MgZr3Ir2NiGa2 [Amm2]
functional: SevenNet-0 (machine-learned potential)
volume: 17.5 Å³/atom